Simulation summary

Q: What does DFT (r2SCAN) give for LuNiZn4 (F-43m)?
A: The formation energy is -0.20 eV/atom.